| formula | system | method | remark | result |
|---|---|---|---|---|
| C_O+F near the a-SiO$_{2}$/a-InGaZnO$_{4}$ interface (model 2) | 6.6 angstroms inside the InGaZnO$_{4}$ (amorphous) from interface 1 | r2SCAN | one site in one model; shallow levels aren't counted; includes a wider rearrangement of the stack | most stable defect charge state with the Fermi energy at the amorphous InGaZnO$_{4}$ valence-band edge 5 e; equilibrium charge state at E$_{F}$ = E$_{C}$ in a-InGaZnO$_{4}$ 3 e |
| V_O with added N near the a-Al$_{2}$O$_{3}$/a-InGaZnO$_{4}$ interface | 2.0 angstroms inside the Al$_{2}$O$_{3}$ (amorphous) from interface 2 | HISS | one site in one model; shallow levels aren't counted; the passivant doesn't stay bonded at the defect; includes a wider rearrangement of the stack; a more oxidized form may be more stable; a charge that is stable in HSE06 wasn't tried in r2SCAN; its depth differs with its charge | most stable defect charge state with the Fermi energy at the amorphous InGaZnO$_{4}$ valence-band edge 5 e |